DFT results

Co2Ga2Ge (P-3m1), (01-12) surface, without spin polarization; r²SCAN+rVV10; surface energy: 1.9 J/m2
ZrNi2Si2 (I4/mmm), (104) surface, without spin polarization; r²SCAN; surface energy: 2.0 J/m2
Rb8Na16Sb8TeSe31 (Cm), (11-1) surface; r²SCAN; surface energy: 0.3 J/m2
orthorhombic YCoO3, (100) surface, without spin polarization; r²SCAN+rVV10; surface energy: 2.0 J/m2
RuPdAl2 (P4/mmm), (001) surface; r²SCAN; surface energy: 2.0 J/m2
LaPdCd2 (Cmcm), (113) surface; r²SCAN; surface energy: 1.0 J/m2
TiCoGe (P-62m), (11-21) surface; r²SCAN; surface energy: 1.8 J/m2
RbCoNiAl9 (P-6m2), (21-30) surface, no spin; r²SCAN; surface energy: 1.3 J/m2
Sc5Si3 (P63/mcm), (0001) surface; r²SCAN+rVV10; surface energy: 1.6 J/m2
MgAg6Al3 (P21/m), (10-2) surface; r²SCAN; surface energy: 1.0 J/m2
LaNi3Cu2 (P6/mmm), (21-30) surface, without spin polarization; GGA-PBEsol; surface energy: 1.9 J/m2
chalcopyrite CdSnAs2 (I-42d), (102) surface; r²SCAN+rVV10; surface energy: 0.7 J/m2